DFT results

| compound | case | method | remark | harmonic wavenumber of the band's lowest mode [cm-1] | harmonic wavenumber of the band's highest mode [cm-1] | harmonic wavenumber (as seen by a field normal to the surface) [cm-1] | harmonic wavenumber (as seen by a field parallel to the surface) [cm-1] |
|---|---|---|---|---|---|---|---|
| α-cristobalite SiO2(101) with 4.9 single silanols per nm² | band of the bend of OH bonded to Hf and Si (mixed with the Si-O stretch of OH bonded to Si; bend of OH bonded to Si; 2 modes per cell) at the reacting site before the step Hf-O-H* + Zr(NMe2)4 → Hf-O-Zr(NMe2)3* + HNMe2 (earlier: HfCl4 binds at O-H and loses Cl as HCl, then H2O replaces the grafted group's Cl with OH, releasing HCl (three times)), 1.6 nm² cell | r2SCAN+rVV10 | such values missed their lab check in r2SCAN+rVV10 | 996 | 1015 | 996 | 1005 |